Calculated properties

compound  symmetry  case  method  remark  result
CaCuAs  P-6m2  (11-20) surface, 10.2 Å film  HSE06  doubtful: it includes the strain energy of another functional's geometry  surface energy γ 1.0 J m⁻²
Cu2NiO3  Pmmn  (100) surface, 7.9 Å film  r2SCAN  not the ground state  VBM depth below vacuum 4.8 eV
NiO2  P63mc  sheet, 2 layers  rVV10  -  cleavage energy E$_{cl}$ 0.5 J m⁻²
cubic NaMoF$_6$  Fm$\bar{3}$m  (001) facet, 4.2 Å thick film  SCAN+rVV10  -  VBM depth below vacuum 6.1 eV